dipolar dissociation (DD) channel e⁻ + CrO₂Cl → O⁻ + [CrOCl]⁺ + e⁻ (gas phase); CCSD(T)//ωB97X-D3(BJ) (remark: not checked against measurements; some of this molecule's thresholds have a large triples correction; spin-contaminated; a ground state's spin is unsure); thermochemical onset at 0 K 12.54 eV
dissociative electron ionisation of an isolated PFBr molecule giving neutral PF, Br⁺ and 2 outgoing electrons; CCSD(T)//ωB97X-D3(BJ) (remark: not checked against measurements); thermochemical onset at 0 K 14.43 eV
gas-phase ion-pair formation e⁻ + IrCp(CO)(N2) → IrCp(N2)⁻ + CO⁺ + e⁻; r2SCAN-D4//ωB97X-D3(BJ) (remark: not checked against measurements); thermochemical onset at 0 K 15.45 eV
the gas-phase dissociative ionization e⁻ + InHMeCl → InMeCl + H⁺ + 2 e⁻; CCSD(T)//ωB97X-D3(BJ) (remark: not checked against measurements); thermochemical onset at 0 K 16.51 eV
gas-phase ion-pair formation e⁻ + WO(OMe)2 → WO(OMe)⁻ + OCH3⁺ (rearranged) + e⁻; ωB97M-V//ωB97X-D3(BJ) (remark: not checked against measurements; a ground state's spin is unsure); thermochemical onset at 0 K 10.58 eV
dissociative electron ionisation of an isolated MnO(OH) molecule giving neutral Mn(OH), O⁺ and 2 outgoing electrons; B2GP-PLYP-D3(BJ)//ωB97X-D3(BJ) (remark: not checked against measurements); thermochemical onset at 0 K 17.53 eV
Cl-loss channel forming RhF⁻ in DEA to gaseous RhFCl; CCSD(T)//ωB97X-D3(BJ) (remark: not checked against measurements; a ground state's spin is unsure); thermochemical onset at 0 K 2.22 eV
non-resonant production of the fragment ion pair Au⁻ + CO⁺ by electron impact on gaseous Au(CO); B2GP-PLYP-D3(BJ)//ωB97X-D3(BJ) (remark: not checked against measurements); thermochemical onset at 0 K 12.52 eV